First-principles data

Pt3PdSe8 in R-3m
functional: rev-vdW-DF2
volume per atom: 22.4 Å3/atom

Al4NPSb2 in R3m
functional: PET-MAD-S 1.6 (machine-learned potential)
volume per atom: 21.9 Å3/atom